compound; symmetry; case; method; remark; result
BeZnCdTe3; Cc; -; r2SCAN; -; volume 28.3 Å³ per atom
CuIn3P2Se2; P-4m2; -; HSE06; -; computed band gap 0.87 eV
ordered Ge1.5Si1.5C; Cm; -; PET-OMat-S (machine-learned potential); -; lowest optical phonon at the zone centre (negative if imaginary) 95.54 cm⁻¹
TiPt5P; P4/mmm; -; mBEEF; -; density of states within about 0.2 eV of the Fermi level 0.527 states/eV per atom
Sc3CoIn2; P4/mmm; -; WC; -; net magnetic moment 0.06 μB per atom
beta-Nb2C; -; -; MACE-MPA-0 (machine-learned potential); -; volume 14.2 Å³ per atom
YScSb; P4/nmm; -; r2SCAN; -; "density of states within about 0.2 eV of the Fermi level 0.817 states/eV per atom; Drude plasma energy (mean over directions) 2.759 eV; Drude plasma energy (in the basal plane) 3.220 eV; Drude plasma energy (along c) 1.447 eV; resistivity times mean free path, ρλ (mean over directions) 20.84 10⁻¹⁶ Ω m²; resistivity times mean free path, ρλ (in the basal plane) 15.53 10⁻¹⁶ Ω m²"
Ti3AlB4; Pmmm; -; r2SCAN-L; -; density of states within about 0.2 eV of the Fermi level 0.407 states/eV per atom
In2AlGaN3Sb; Pm; -; r2SCAN; -; "density of states within about 0.4 eV of the Fermi level 0.119 states/eV per atom; highest zone-centre vibration of the computed cell 728.9 cm⁻¹; energy of mixing from In2Ga2N3Sb and In2Al2N3Sb in the Pm structure 13.59 meV/atom"
ZrTi2Pd3Si3; P3m1; -; LDA; -; mean electron effective mass 0.97 electron masses
ZrTi3B2S2; P3m1; -; r2SCAN; -; volume 14.1 Å³ per atom
ScAsSe3; P21/m; -; PBEsol; -; volume 23.8 Å³ per atom
Cd4SrO5; I4/m; -; PET-MAD-S 1.6 (machine-learned potential); -; lowest optical phonon at the zone centre (negative if imaginary) 108.6 cm⁻¹
Ca2AuZn3; Cm; -; HSE06; doubtful: it includes the strain energy of another functional's geometry; formation energy -0.41 eV per atom
fluorite-type PtAl2; -; uniaxial strain ∥ [111]: +1.2%; HSE06; -; lowest optical phonon at the zone centre (negative if imaginary) 228.0 cm⁻¹
B3GaAlSb5; R3m; -; PBEsol; without LO-TO splitting; highest zone-center phonon frequency 568 cm⁻¹